Simulation summary

DFT (PBEsol) run on Al1 Mo1 W4 in C2/m finished: volume = 15 Å³/atom